Computed values

Task: estimate the PBEsol+DMFT result for As$_{2}$CuLa$_{2}$Ni (#187).
Answer: largest long-lived d-shell local moment in the paramagnetic state 0.059 μ_B, largest instantaneous d-shell magnetic moment 0.997 μ_B and quasiparticle mass enhancement 1.083

Task: estimate the PBEsol+DMFT result for Co$_{2}$HfIn$_{2}$Pd$_{2}$Ti (#129) (superlattice with 2/2 periodicity).
Answer: largest long-lived d-shell local moment in the paramagnetic state 0.507 μ_B, largest instantaneous d-shell magnetic moment 1.599 μ_B and quasiparticle mass enhancement 1.712

Q: What does PBEsol+DMFT give for AuPdTa$_{5}$V (#6) (superlattice with 2/2 periodicity)?
A: The largest long-lived d-shell local moment in the paramagnetic state is 1.001 μ_B, the largest instantaneous d-shell magnetic moment is 2.086 μ_B and the quasiparticle mass enhancement is 1.354.

Task: estimate the PBEsol+DMFT result for a 2D sheet of GeNi$_{3}$Te$_{2}$ (bilayer, 180° twist, Te on top of Ge).
Answer: largest long-lived d-shell local moment in the paramagnetic state 0.079 μ_B, largest instantaneous d-shell magnetic moment 0.991 μ_B and quasiparticle mass enhancement 1.248

Q: What does PBEsol+DMFT give for SrRhNiSb2 (P4/nmm)?
A: The largest long-lived d-shell local moment in the paramagnetic state is 0.130 μ_B, the largest instantaneous d-shell magnetic moment is 1.134 μ_B and the quasiparticle mass enhancement is 1.173.

Q: What does PBEsol+DMFT give for NiZr (P21/m)?
A: The largest long-lived d-shell local moment in the paramagnetic state is 0.048 μ_B, the largest instantaneous d-shell magnetic moment is 1.048 μ_B and the quasiparticle mass enhancement is 1.072.

Task: estimate the PBEsol+DMFT result for tetragonal BCr$_{2}$.
Answer: largest long-lived d-shell local moment in the paramagnetic state 0.209 μ_B, largest instantaneous d-shell magnetic moment 1.913 μ_B and quasiparticle mass enhancement 1.247

Task: estimate the PBEsol+DMFT result for ordered RhAl$_{0.5}$Ga$_{0.5}$ (#225) (superlattice with 1/1 periodicity).
Answer: largest long-lived d-shell local moment in the paramagnetic state 0.044 μ_B, largest instantaneous d-shell magnetic moment 1.141 μ_B and quasiparticle mass enhancement 1.083

Q: What does PBEsol+DMFT give for NbPd (#129)?
A: The largest long-lived d-shell local moment in the paramagnetic state is 0.147 μ_B, the largest instantaneous d-shell magnetic moment is 1.760 μ_B and the quasiparticle mass enhancement is 1.132.

Task: estimate the PBEsol+DMFT result for Ba$_{2}$NbO$_{6}$Zr (#51) (superlattice with 2/2 periodicity).
Answer: largest long-lived d-shell local moment in the paramagnetic state 0.212 μ_B, largest instantaneous d-shell magnetic moment 1.481 μ_B and quasiparticle mass enhancement 1.254

Q: What does PBEsol+DMFT give for Co$_{5}$Cu (#187)?
A: The largest long-lived d-shell local moment in the paramagnetic state is 0.746 μ_B, the largest instantaneous d-shell magnetic moment is 1.597 μ_B and the quasiparticle mass enhancement is 2.037.

Q: What does PBEsol+DMFT give for AgRuRh2Co2 (Pmm2) (1 + 1 superlattice)?
A: The largest long-lived d-shell local moment in the paramagnetic state is 1.071 μ_B, the largest instantaneous d-shell magnetic moment is 1.738 μ_B and the quasiparticle mass enhancement is 1.986.

Task: estimate the PBEsol+DMFT result for CoNiPt$_{2}$ (#47) (superlattice with 2/2 periodicity).
Answer: largest long-lived d-shell local moment in the paramagnetic state 1.217 μ_B, largest instantaneous d-shell magnetic moment 1.772 μ_B and quasiparticle mass enhancement 2.284

Q: What does PBEsol+DMFT give for Ni$_{4}$Pt (#87)?
A: The largest long-lived d-shell local moment in the paramagnetic state is 0.330 μ_B, the largest instantaneous d-shell magnetic moment is 1.052 μ_B and the quasiparticle mass enhancement is 2.075.

Task: estimate the PBEsol+DMFT result for Ba$_{2}$CoGe (#160).
Answer: largest long-lived d-shell local moment in the paramagnetic state 0.420 μ_B, largest instantaneous d-shell magnetic moment 1.436 μ_B and quasiparticle mass enhancement 1.372

Q: What does PBEsol+DMFT give for NiSc (#221)?
A: The largest long-lived d-shell local moment in the paramagnetic state is 0.058 μ_B, the largest instantaneous d-shell magnetic moment is 1.006 μ_B and the quasiparticle mass enhancement is 1.150.